Computed values

1. Zr5Ti2N7 (R-3m), W substituting for Ti, 16.7% W: r2SCAN lattice constant a 3.183 Å, lattice constant c 54.28 Å, mean distance from the doped site to its 6 nearest neighbours 2.214 Å, change in volume per atom 0.026 %
2. Ti4N2PSb (P-6m2), O substituting for P, 1 in 4: r2SCAN lattice constant a 3.192 Å, lattice constant c 11.93 Å, mean distance from the doped site to its 6 nearest neighbours 2.473 Å, change in volume per atom -1.186 %
3. β-Li3TaO4 (C2/c), Ru substituting for Ta, 1 in 4: HSE06 lattice constant a 8.431 Å, lattice constant b 8.435 Å, lattice constant c 9.276 Å, mean distance from the doped site to its 6 nearest neighbours 1.955 Å, change in volume per atom -1.337 %
4. InAl3As2Sb2 (R3m): HSE06 lattice constant a 4.266 Å, lattice constant c 41.82 Å, density 4.452 g/cm³, mean distance to the nearest neighbour 2.571 Å, shortest distance between two atoms 2.453 Å
5. calcium aluminum telluride (CaAl2Te4) (#66), arsenic atom occupying a tellurium lattice site (site 2 of 2), 1 out of 16: r2SCAN lattice constant a 6.763 Å, lattice constant b 11.47 Å, lattice constant c 11.44 Å, mean distance from the doped site to its 2 nearest neighbours 2.429 Å, change in volume per atom -1.685 %
6. niobium gallium carbide MAX phase, chromium atom occupying a niobium lattice site, 1 out of 16: r2SCAN lattice constant a 3.133 Å, lattice constant c 13.41 Å, mean distance from the doped site to its 3 nearest neighbours 2.028 Å, change in volume per atom -1.378 %
7. Sc-Zr-Au-Zn compound ScZrAuZn (#99): PBEsol lattice constant a 3.326 Å, lattice constant c 6.660 Å
8. Pd-Au-Zn compound Pd9Au2Zn (#123): r2SCAN lattice constant a 3.932 Å, lattice constant c 11.79 Å